Calculated properties

[LAK on r2SCAN+rVV10 geometries] 2H-stacked MoTe₂ (P63/mmc) in which hafnium substitutes for 4.17% of the molybdenum atoms (impurity density 5.4×10²⁰ cm⁻³), 3D bulk layered phase, charge-neutral ordered dopants, undoped r2SCAN+rVV10 cell, mm2 dopant site, no spin-orbit (remark: not checked against measurements; another form is close in energy, and other methods may prefer it; other states lie between the host-like edges): computed change in the band gap on doping (between the host-like band edges) = -0.050 eV
[RPBE//rev-vdW-DF2] CH₃O adsorbed on Al/Ru-terminated RuAl(110), supercell area of 1.01 nm² (remark: not checked against measurements; the surface itself rearranges; at best metastable in rev-vdW-DF2; may be far too high, as forms that rebuild the surface were set aside): mean formation energy per adsorbate (12.8 per nm², against CH4(g), H2O(g) and H2(g)) = 2.52 eV
[optB88-vdW on rev-vdW-DF2 geometries] bare rutile GeO2(110), ordered monolayer of the alcohol C18H38O (R-OH → RO* + H*, R = octadecyl, H* on a surface anion), 2.8 molecules per nm², 1 per cell (remark: this kind of calculation missed its lab check; sensitive to the slab's thickness; such changes were mostly too negative): change in work function on coating (the step in the vacuum level, with no band bending) = -1.46 eV
[r²SCAN] amorphous In-Ga mixed oxide with a molar In-to-Ga ratio of 1:5, O atom (bonded to 3 Ga; to 1 In and 3 Ga without the defect; 2.74 Å from the defect) at an O vacancy (charge +2; the missing O was bonded to 3 Ga; nearest metals Ga at 2.1 Å, Ga at 2.4 Å, Ga at 3.0 Å, Ga at 3.1 Å and Ga at 3.6 Å) (remark: such values missed their lab check; a learned potential made the glass; includes a lasting rearrangement of the glass): quadrupole coupling C_Q of ¹⁷O = 5.37 MHz, field-gradient asymmetry η = 0.41
[optB88-vdW//rev-vdW-DF2] reaction Rh(CH₂CHCH₂)(CO)₂* → Rh(CH₂CHCH₂)(CO)* + CO* on Si-terminated MnP-type RhSi(011) (b < a < c) with 12.6 Si per nm² preadsorbed, supercell area of 1.58 nm² (remark: the same calculation in rev-vdW-DF2 missed its lab check on clean surfaces' barriers; the barrier may be too high, as the path starts above the reactants' lowest state; the search may have missed a lower arrangement of the layer): energy of the transition state relative to the gas-phase reactant = -1.09 eV
[DD-PBE0 on r2SCAN geometries] an extra Rh atom in hydrogenated amorphous silicon, with 10% H, mean over cells' lowest sites (remark: not checked against measurements; a learned potential made the glass; a charge between them is left out, as it didn't stay on the guest): transition level above valence band (+1/-1) = 0.71 eV
[optB88-vdW//rev-vdW-DF2] elementary step N₂O(ads) → NO(ads) + N(ads) on Mo(110) at a toluene precoverage of 1.1 nm⁻², supercell area of 1.75 nm² (remark: the same calculation in rev-vdW-DF2 missed its lab check on clean surfaces' barriers; the top lies below the separated reactants or products): reverse activation barrier from the separately adsorbed products = 2.65 eV, energy of the transition state relative to the gas-phase reactant = -2.45 eV
[r2SCAN+rVV10] fluorinated (1̄11) facet of m-HfO₂ carrying 18.3 F per square nanometre, ligand transfer F* + HBr → Br* + HF, which hands Br to a top Hf atom (originally bonded to 5 F and 3 O), 1.31 nm² supercell (remark: not checked against measurements; the starting site has a lower form; the surface is metastable, as it has a lower form): adsorption energy before reaction (negative if bound) = -0.37 eV, reaction energy (from the separated reactants to the separated products, in the surface's lowest form found) = 0.47 eV
[TASK on r2SCAN geometries] bulk AlSb (F-43m) in which Mg substitutes for 6.25% of the Al (N_Mg = 1.1×10²¹ cm⁻³), periodic impurity array (q = 0), undoped r2SCAN+rVV10 latt. params., w/o SOC (remark: not checked against measurements): Fermi level below the valence band edge = 0.247 eV, Fermi level below the conduction band edge = 2.313 eV
[HSE] Si on Ga's site with added H near the interface of Al2O3 on GaN(0001), 6.1 Å into the GaN from interface 1, the Ga face, (0001), of GaN against Al2O3 (remark: one site in one model; the passivant doesn't stay bonded at the defect; not checked against measurements): binding energy (positive if bound) relative to a free H atom (charge +1 before and after) = -0.72 eV, binding energy (positive if bound) relative to a free H atom (Fermi level at the VBM of GaN) = 2.74 eV, binding energy (positive if bound) relative to a free H atom (Fermi level at mid-gap of GaN) = 1.13 eV
[rev-vdW-DF2] elementary step Si₃H₈* → SiH₃SiHSiH₃* + H* on the Ni/Si-terminated NiSi(111) surface precovered by 0.6 iPr-dad nm⁻², 1.54 nm² cell, iPr-dad: 1,4-diisopropyl-1,4-diazabutadiene (remark: this method missed its lab check on clean surfaces' barriers; getting through the layer probably has a higher barrier; no saddle, as the path falls straight to the products; the top lies below the separated reactants or products): energy of the proposed path's top above the separately adsorbed products = 1.28 eV, energy of the proposed path's top relative to the gas-phase reactant = -0.70 eV
[LC-ωPBE] a Si dangling bond (backed by three Si) near the interface of HfSiO4 on Si(001), 0.5 Å into the Si from interface 2, the lower (001) face of Si against HfSiO4, total charge 0, reaction: Si• + H2O → Si-OH + H (remark: one path at one site in one model; the released atom ends up bonded, not free; an end point may not be fully relaxed; more than one step, with one saddle converged; not checked against measurements): energy of the transition state relative to the neutral dangling bond alone and H2O in the gas = 0.97 eV
[r²SCAN] H diffusion along the Σ9 (114)[1-10] symmetric tilt grain boundary in fcc Rh (remark: this method missed its lab check): energy of the substitutional H above the most stable state of H there = 1.14 eV, energy of the interstitial H above the most stable state of H there = 0.00 eV
[r²SCAN] Mn diffusion along the coincidence-site-lattice interface between Cu(111) and Al-terminated α-Al₂O₃(0001), 13:4 coincidence cell, rotation angle 13.9°, Al₂O₃ strained by -4.2% and -4.2% (remark: this method missed its lab check; an idealized interface; the cell's two interfaces act on each other across the thin layer): segregation energy from its most stable site in bulk Cu (negative if bound) = -1.10 eV
[HSE] beta-Ga₂O₃ in No. 12, Fe_Ga-Li_Ga, charge +1, spin 3, on the Ga site with 4 O at a mean 1.84 Å and the Ga site with 6 O at a mean 2.00 Å, about C1 symmetry, nucleus: O with 1 Fe at 1.71 Å, 1 Li at 1.96 Å and 1 Ga at 2.04 Å, 1.71 Å from the atom with the most spin: net p spin on the atom (in its PAW sphere) = 0.074 electrons
[r2SCAN+rVV10] initially bare Ag(100), after adsorbing 12.0 O per nm², 1.33 nm² cell (remark: a rebuilt layer, which a real surface needn't reach; from a provisional projection): mean ICOHP of the intact back bonds to Ag before the modification (lifted surface Ag bonded to 2 O of the added atoms) = -0.69 eV, mean ICOHP of the intact back bonds to Ag after the modification (lifted surface Ag bonded to 2 O of the added atoms) = -0.44 eV
[r2SCAN+rVV10] h-BN-like AlN with 6.25% Hf and 2.08% compensating vacancies on the cation sublattice, constrained to be planar, epitaxially strained to the (0001) plane of the wurtzite phase at +1% biaxial strain, single Al₄₄Hf₃N₄₈ SQS: effective coordination number of Al = 3.7, mean bond length of Al = 1.851 Å, effective coordination number of Hf = 4.5, mean bond length of Hf = 2.023 Å, effective coordination number of N = 3.6, mean bond length of N = 1.859 Å
[G0W0@ωB97X-D3(BJ)//ωB97X-D3(BJ)] gaseous GeF(NH2)2, name: diamidofluorogermanium (remark: not checked against measurements): binding energy of occupied level 13 (counted from the highest, with levels of like energy grouped) = 18.1 eV, binding energy of occupied level 14 (counted from the highest, with levels of like energy grouped) = 26.8 eV, binding energy of occupied level 15 (counted from the highest, with levels of like energy grouped) = 27.4 eV, binding energy of occupied level 16 (counted from the highest, with levels of like energy grouped) = 35.2 eV
[r2SCAN ΔSCF on r2SCAN+rVV10 geometries] hydroxylated w-ZnO(0001) with a bridging OH coverage of 5.6 nm⁻², O atom (in HO2; bonded to O, and to 2 Zn of the surface) of the adsorbed product of the step OH* + H2O2 → OOH* + H2O, surface concentration Γ = 0.92 nm⁻² (remark: not checked against measurements; the slab has an unscreened polarization field; the product may have lower forms): initial-state part of the O 1s shift (relative to O bonded to H and O in gaseous H2O2) = -2.89 eV
[optB88-vdW//rev-vdW-DF2] reaction Hf(N(CH3)2)4(NH3)* → Hf(HN(CH3)2)(N(CH3)2)3(NH2)* on Hf/N-terminated HfN(100) (remark: this method puts whole depositions too far uphill): reaction energy (each species adsorbed separately) = -1.08 eV
[r²SCAN] an extra In atom in amorphous TaC, relaxed from the largest voids, mean over sites (remark: a learned potential made the glass): Bader charge of In (at rest) = 0.39 e, Bader volume of In (at rest) = 17.4 Å³, magnetic moment of In (at rest) = 0 μB, distance from In to its nearest atom (at rest) = 2.29 Å
[ωB97M-V//ωB97X-D3(BJ)] gas-phase ion-pair formation e⁻ + InCl2(NMe2) → InCl2⁻ + NMe2⁺ (rearranged) + e⁻ (remark: not checked against measurements): thermochemical threshold energy at 0 K = 4.82 eV
[r2SCAN+rVV10] a 2-atom Sn cluster on Ir(111), lowest flat-lying form: shortest Sn-Sn distance within the cluster = 3.41 Å, shortest distance to a surface Ir atom = 2.68 Å, net Bader charge on the cluster = 1.24 e, net Hirshfeld spin moment on the cluster = 0.0 μB, adhesion energy against the free cluster frozen in this shape (positive if bound) = 8.34 eV
[r2SCAN+rVV10//rev-vdW-DF2] reaction H₂* → 2 H* on Si-precovered (8.9 nm⁻²), Si-terminated Mo₃Si(110), supercell area of 1.35 nm² (remark: the same calculation in rev-vdW-DF2 missed its lab check on clean surfaces' barriers; DFT didn't follow the whole path; it binds differently on the clean surface): energy of the transition state less that on the clean surface, both relative to the gas = 0.49 eV